DFT results

| formula | symmetry | system | functional | remark | average electron effective mass [m_0] | experimental value |
|---|---|---|---|---|---|---|
| rhombohedral Li₅NaS₆ | R32 | - | vdW-DF | - | 0.33 | - |
| tetragonal CsKSe | P4/nmm | lattice fixed to that of CsTlSe | DFT-HSE06 | - | 0.28 | - |
| monoclinic C₁₃H₉BrN₂O₂Te | P2₁/c | - | r²SCAN+D3(BJ)-ATM | - | 3.48 | - |
| ZnAl4As4S | R3m | -1.2% biaxial strain in the (0001) plane | DFT (LDA) | - | 0.15 | - |
| rhombohedral BiO₆Pb₂Sc | R-3 | - | optPBE-vdW | - | 0.55 | - |
| tetragonal AlBa₂BrO₃ | P4/nmm | - | DFT-PBEsol | - | 0.55 | - |
| TlYbF3 | Pm-3m | - | DFT-PBEsol | - | 0.43 | - |
| monoclinic BCuSSe | Cc | at 12 GPa | DFT-PBEsol | - | 0.41 | - |
| rhombohedral CaI₆KNaSr | R3 | - | PBEsol+D3(BJ) | - | 0.31 | - |
| hemusite (Cu₆MoS₈Sn) | - | strained +1.8% in shear between [110] and [001] | DFT-PBEsol | - | 0.15 | - |
| Zr2N2Te | Immm | - | mBJ | doubtful | 0.44 | - |
| orthorhombic PbCO₃ (lead carbonate) | Pmmn | - | DFT-HSE06 | doubtful | 2.74 | - |
| ZrSiC2 | P3m1 | +0.75% biaxial strain in the (0001) plane | revTPSS | - | 0.33 | - |
| rhombohedral CdO₄U | R-3m | - | DFT-r2SCAN | doubtful | 3.55 | - |
| Rb2MgZnF6 | Fm-3m | - | DFT-PBEsol | - | 0.49 | - |
| trigonal SiC (silicon carbide) | P3m1 | - | mBJ | - | 0.39 | SiC (α, P63mc): electron mass 0.6 m_e (averaged effective mass) |
| orthorhombic HIMnO | Pmc2₁ | ε_biax = -1% in the (010) plane | DFT-r2SCAN | - | 0.35 | - |
| CuC2N3 | Cmcm | +3.6% shear strain between [001] and [100] | PBEsol+D3 | - | 0.33 | - |
| rhombohedral BaHfS₃ (barium hafnium sulfide) | R-3 | - | DFT (LDA) | - | 0.76 | - |
| C6H9N3Te2 | P21 | - | DFT (LDA) | - | 0.95 | - |
| Rb4MoS4 | P-43m | +1.2% shear strain between [110] and [001] | DFT-r2SCAN | doubtful | 1.28 | - |
| rhombohedral AgAl₄Li₃O₈ | R-3m | - | r²SCAN+D4 | - | 0.70 | - |
| Sb2Si3S9 | P63/m | +2% biaxial strain in the (0001) plane, other dimensions held | r²SCAN+D3(BJ) | - | 0.81 | - |
| rhombohedral CuHf₂InO₆ | R3 | - | DFT (LDA) | - | 0.47 | - |